Computed values

triclinic Al11FeLa [P-1, #2], neutral H at an interstitial site (H(i)), supercell size: 26 atoms by r²SCAN → maximum host-atom displacement Δr_max 0.077 Å
TaW3S5Te3 [Pm], Se substituting for S (site 2 of 5), 1 in 10 by HSE → DOS within ~0.4 eV of EF 0.254 states/eV per atom
orthorhombic GaCu2La2 (100) surface [Immm, #71], film thickness 4.3 Å by r²SCAN → DOS within ~0.2 eV of EF 0.961 states/eV per atom
tetragonal TaHfVO6 (100) surface [P4_2nm, #102], film thickness 7.1 Å by HSE → calculated band-gap energy 2.60 eV